Fe12GaSi3 (R-3m), (11-20) slab; r2SCAN; vacuum work function 4.73 eV